Computed values

Task: estimate the DFT-PBEsol result for oxygen atoms inserted at random interstitial positions in Co [P63/mmc, hexagonal] (3.1 per 100 lattice sites, begun with parallel moments).
Answer: shortest O–O distance 4.30 Å, minimum interatomic distance r_min for O-Co pairs 1.86 Å and shortest Co–Co distance 2.26 Å